DFT results

| compound | space group | case | method | remark | result |
|---|---|---|---|---|---|
| clean monoclinic HfO2(001) surface | - | N atom (bonded to 2 H and N, and to Hf of the surface; donating an H bond to O; one of 2 alike) of intact adsorbed N2H4, adsorbed at a surface density of 0.95 × 10¹⁴ per cm² | HSE06 ΔSCF on r²SCAN+rVV10 geometries | not checked against measurements; the surface is metastable, as it has a lower form | N 1s BE shift (reference: N attached to N and 2 H in N2H4 vapor) 1.10 eV |
| near-interface V_Si at Al2O3/4H-SiC(0001) | - | in 4H-SiC, 1.4 Å from C-face Al2O3/4H-SiC(000-1) interface 2, site coordinated by 4 C | TASK | one site in one model; shallow levels aren't counted; the defect moves or rebonds away from this site; includes a wider rearrangement of the stack | q(EF = E_VBM), 4H-SiC 2 e; stable charge state for EF at the 4H-SiC conduction band minimum 0.00 e |
| β-Si3N4(10-10) with 4.5 NH2 and 4.5 NH per nm², after replacing 0.8 NH2 per nm² by Cl | - | 1.32 nm² surface cell | r²SCAN+rVV10 | - | mean Bader charge of added Cl bonded to 1 Si -0.82 e; ⟨d(Cl–Si)⟩ for added Cl bonded to 1 Si 2.113 Å |
| pristine Ta(110) | - | surface Ta atom (bonded to 2 H and 10 Ta, and to Si of the adsorbate; 0.2 Å above the adsorbate-free surface's top heavy atom) beside the adsorbed product of the step SiH4 → SiH3* + H*, adsorbed at a surface density of 0.81 × 10¹⁴ per cm² | PBEsol ΔSCF on r²SCAN+rVV10 geometries | its lab check passed, but had no case like this; the product may have lower forms | Ta 4f7/2 binding energy (referenced to the Fermi level, calibrated to one measured line) 22.10 eV; Ta 4f7/2 relative binding energy (substrate line set to zero) 0.54 eV |
| amorphous SiO2 with 4.1 OH per nm² | - | band of the Si-O stretch of OH bonded to Hf and Si (one mode per cell) at the reacting site after the step O-H* + O-Hf(OMe)3* → (O)2Hf(OMe)2* + MeOH (earlier: Hf(OMe)4 monomer binds at O-H and loses OMe as MeOH), 1.5 nm² cell | r²SCAN+rVV10 | not checked against measurements; one small patch, and a learned potential made the glass; the product may have lower forms | IR band intensity per simulation cell (electric field along the surface normal) 37 km/mol |
| clean InSb(110) | - | reaction Ga(C2H5)3(g) → Ga(C2H5)2* + C2H5* (dissociative adsorption; Ga(C2H5)2 goes to the Sb atom and C2H5 to the In atom) at two bonded surface atoms (bare In and bare Sb), 1.80 nm² cell | rev-vdW-DF2//r²SCAN+rVV10 | r2SCAN+rVV10 missed its lab check on barriers | Ea from the adsorbed state 0.30 eV; transition state energy with respect to the isolated reactants -0.41 eV; reverse activation energy 0.45 eV; maximum uphill energy along the reaction pathway, from any state to any later one 0.30 eV |
| amorphous InGaZnO_x (In/Ga/Zn molar ratio 3/1/1) | - | O atom (bonded to 2 In and 1 Ga; 2.77 Å from the defect) at an O vacancy holding one H (charge +1; as H on metal; the missing O was bonded to 3 In and 1 Zn; nearest metals In at 2.1 Å, In at 2.2 Å, Zn at 2.2 Å, In at 2.4 Å and Ga at 2.9 Å) | r²SCAN | not checked against measurements; a learned potential made the glass; without the cell's charged background, about 0.2 eV higher per unit of positive charge; with the core hole its sign may differ | initial-state oxygen 1s core-electron binding energy minus its mean value in the film without defects 0.32 eV; initial-state O 1s core-level binding energy shift relative to the same atom in the defect-free structure 0.35 eV |
| second transition state in the aqueous cleavage of the Si-C bond of SiF3-C2H5 (a cluster model of a low-k film, as made or after a plasma) by OH⁻ | - | 3 further explicit waters, etchant at 1 mol/L, associative path; at this point: Si-O forms, Si-C breaks and H transfer | ωB97M-V/SMD//B3LYP-D4 | - | Wiberg bond order between the central Si and the leaving C 0.36; IAO net charge q(Si) of the central atom 1.93 e; partial charge on the leaving carbon from intrinsic atomic orbital analysis -0.71 e; Wiberg bond index (WBI) for the incipient Si–O bond 0.41 |
| amorphous gallium zinc oxide with an atomic Ga:Zn ratio of 1:2 | - | O atom (neighbours Ga at 1.78 Å (which has 3 O), Zn at 1.94 Å (4 O), Zn at 2.05 Å (4 O); 2.56 Å from the defect) at an O vacancy (charge +2; the missing O was bonded to 1 Ga and 2 Zn; nearest metals Zn at 2.1 Å, Zn at 2.1 Å, Ga at 2.5 Å, Zn at 2.9 Å and Zn at 3.3 Å) | LAK with a full core hole on r²SCAN geometries | such values missed their lab check; a learned potential made the glass; includes a lasting rearrangement of the glass | O K-edge XAS onset shift vs. the same atom in the defect-free structure -0.78 eV; change in oxygen K-edge X-ray absorption centroid energy from that of the same atom without the defect -0.37 eV |
| one In-for-Sc substitution 4.8 Å deep in ScSi(010) with Sc termination | - | b > a > c | BEEF-vdW on rescaled rev-vdW-DF2 geometries | the same calculation in rev-vdW-DF2 missed its lab check on pure metals | substitutional impurity formation energy (μ_In set by gaseous InH3 minus 3/2 H2, μ_Sc by bulk solid Sc) 0.85 eV |
| α-Al2O3(0001) (hydroxylated, bridging OH: 15.3 nm⁻²) | - | band of the bend of OH bonded to two Al and Hf (the lower in wavenumber of 2 such; one mode per cell) at the reacting site after the step O-H* + O-Hf(OH)3* → (O)2Hf(OH)2* + H2O (earlier: HfCl4 binds at O-H and loses Cl as HCl, then H2O replaces the grafted group's Cl with OH, releasing HCl (three times)), cell area 1.4 nm² | GGA-PBEsol | not checked against measurements; the product may have lower forms; rough, from few k-points | in-plane infrared intensity Ix + Iy per cell 460 km/mol |
| reaction Rh(hfac)(CO)2* + O* → Rh(CF3C(O)CC(CF3)O)(CO)2* + OH* on Rh(211) precovered with 5.6 O per nm² | - | 1.78 nm² cell, hfac: hexafluoroacetylacetonate | optB88-vdW//rev-vdW-DF2 | the same calculation in rev-vdW-DF2 missed its lab check on clean surfaces' barriers; it binds differently on the clean surface; the clean surface's cell may differ in width | change in transition-state energy from the clean surface, with both energies relative to the gas 2.47 eV |
| GaAs (gallium arsenide) | - | complex of an O substitutional on As and a N substitutional on As, charge 0, spin 1/2, about Cs symmetry, nucleus: Ga with 1 N at 2.07 Å and 2 As at 2.55 Å, with the most spin | DD-PBE0 on HSE06 geometries | this charge is never the stable one | net unpaired spin inside the atomic Voronoi polyhedron 0.371 electrons |
| amorphous indium zinc oxide with an atomic In:Zn ratio of 1:3 | - | O atom (neighbours Zn at 1.95 Å (which has 4 O), Zn at 2.01 Å (4 O), Zn at 2.02 Å (4 O), In at 2.28 Å (6 O)), melt-quench model no. 5, without defects | r²SCAN | not checked against measurements; a learned potential made the glass | initial-state oxygen 1s core-electron binding energy minus its mean value in the film without defects -0.20 eV |
| AlGa3P4 | P-43m | K in an interstitial position, ordered alloy, at the chemical-potential limit that minimizes the defect formation energy, μ_K = -0.66 eV referenced to the element | r²SCAN with HSE06 band edges | a lower state may be missing; not checked against measurements | defect formation energy of the +1 charge state for EF at the valence band edge 3.09 eV; midgap formation energy 4.23 eV |
| 3 H added to a Ga vacancy near the interface of a-Al2O3 deposited on a-InGaZnO4 | - | 2.2 Å into the a-InGaZnO4 from interface 1 | r²SCAN | one site in one model; an unsure charge correction; the passivant doesn't stay bonded at the defect; the defect moves or rebonds away from this site; its depth differs with its charge; includes a wider rearrangement of the stack; not checked against measurements | binding energy of 3 H atoms relative to separate interstitials 4.7 Å into amorphous InGaZnO4 (positive if bound), Fermi level in the middle of the amorphous InGaZnO4 band gap 0.83 eV; H binding energy, positive when bound, referenced to 3 separate H_i 4.7 Å into a-InGaZnO4, EF at the CBM of a-InGaZnO4 1.28 eV |
| isolated Cd atom on substrate-free 1H-WSe2 single layer with a same-side Se vacancy pair on nearest-neighbour sites of the upper face | - | - | HSE06+rVV10 on r²SCAN+rVV10 geometries | the same calculation in r2SCAN+rVV10 missed its lab check | adsorption energy at the most stable site, relative to the isolated atom (positive = bound) 0.75 eV; energy at the penetration transition state, referenced to the free atom 3.64 eV; energy change from an adatom on the pristine sheet to the most stable site -0.51 eV; energy of the penetration transition state referenced to the adatom on the pristine sheet 3.89 eV |
| hydrolysis of the Si–N bond in the SiCN cluster model SiF3-N(CH3)SiH3 by H2O in aqueous solution | - | 3 additional explicit water molecules, pure water, associative mechanism | ωB97M-V/C-PCM//B3LYP-D4 | this method missed its lab check; ωB97M-V's Si-N barriers are far below those from measured etch rates | free energy of activation ΔG_act (25 °C, max. rise from reactants or any prior minimum) 60.4 kJ/mol; log10 of the pseudo-first-order Eyring rate constant per bond in s⁻¹ at 25 °C in pure water 2.2 |
| reaction Pt(CH3)3(Cp)* → Pt(CH2)(CH3)2(Cp)* + H* on Si-terminated PtSi(011) (axes b < a < c) precovered with 2.5 H per nm² | - | surface cell area 1.58 nm² | RPBE//rev-vdW-DF2 | - | change in transition-state energy from the clean surface, with both energies relative to the gas -0.03 eV |
| TaN (tantalum nitride) | P-6m2 | brittle cleavage along a (10-10) sheet of Cr solutes occupying Ta lattice sites, WC-type, 1/4 Cr per primitive surface cell (2.95 per nm²), neutral, cleavage plane between layers spaced 1.70 Å, one side N-terminated, the other Ta-terminated | r²SCAN | r2SCAN probably overstates the clean faces' magnetism | unrelaxed separation energy at an opening displacement of 0.25 Å 0.586 J/m²; unrelaxed separation energy at an opening displacement of 0.45 Å 1.511 J/m²; unrelaxed separation energy at an opening displacement of 0.52 Å 1.864 J/m²; unrelaxed separation energy at an opening displacement of 0.65 Å 2.517 J/m²; unrelaxed separation energy at an opening displacement of 0.9 Å 3.660 J/m²; unrelaxed separation energy at an opening displacement of 1.4 Å 4.964 J/m² |
| CH3OH(a) → CH2OH(a) + H(a) on Ru(0001) precovered with 1.3 2,4-dimethylpentadienyl/nm² | - | 1.59 nm² cell, dmpd: 2,4-dimethylpentadienyl | harmonic transition-state theory on r²SCAN+rVV10//rev-vdW-DF2 | the same calculation in rev-vdW-DF2 missed its lab check on clean surfaces' barriers | log10 k_fwd (s⁻¹) at 200 °C 6.4; log10 k_fwd (s⁻¹) at 300 °C 7.4; log10 k_fwd (s⁻¹) at 400 °C 8.1; log10 of the backward rate constant in site⁻¹ s⁻¹ at 300 °C and unit coverages 5.4 |
| hydroxylated m-ZrO2(-111) slab with 4.5 bridge-bonded OH per nm² of surface | - | F atom (bonded to B, and to Zr of the surface; accepting an H bond from O; one of 2 alike) of intact adsorbed BF3, adsorbed at a surface density of 0.75 × 10¹⁴ per cm² | PBEsol ΔSCF on r²SCAN+rVV10 geometries | not checked against measurements; a bond of the surface opens | F 1s XPS chemical shift referenced to the F atom bonded to B in the free BF3 molecule -3.71 eV |
| Sb-doped anatase TiO2 (4 Sb on Ti sites and 1 Ti vacancy per 16 formula units) | - | lowest-energy config. found, stress σ = 0, s.g. P1, ideal anatase axes a ≤ b | PBEsol on r²SCAN+rVV10 geometries | not checked against measurements | average Born effective charge of O along the a axis -2.67 e; mean oxygen dynamical effective charge along the b axis -2.66 e; mean O Born charge Z* parallel to the c axis -2.44 e |
| MnCl2(10-14) surface | - | reaction Mn* + 2 Cl* + 2 HBr(g) → Mn vacancy + MnBr2(g) + 2 HCl(g) at a top Mn atom (originally bonded to 5 Cl), 1.58 nm² surface cell | RPBE//r²SCAN+rVV10 | r2SCAN+rVV10 missed its lab check on which materials etch | overall reaction energy, normalised to the number of atoms removed 0.86 eV |